Calculations on the initial uptake of Mo(CO)6 after the inhibitor 2,2,6,6-tetramethyl-3,5-heptanedione (enol) (100 Pa; a layer with a one-molecule gap in each cell wherever it stays) on clean molybdenum (110) versus OH-terminated amorphous SiO2 (4.1 OH/nm²) (precursor at 10 Pa) with transition-state theory on r²SCAN+rVV10 (no better than guessing on published processes) (remark: this method missed its lab check on sticking probabilities; first steps on ideal surfaces, not a film's selectivity; one patch of a glass that a learned potential made; the slab has a lower form; this approach missed its lab check on selectivity; uptake on Mo(110) may be too high; uptake on SiO2 is rough) yield a log10 of the uptake rate ratio of Mo(110) to SiO2 at 150 °C of 9.9, a log10 of the uptake rate ratio of Mo(110) to SiO2 at 250 °C of 11.0 and a log10 of the uptake rate ratio of Mo(110) to SiO2 at 350 °C of 9.9.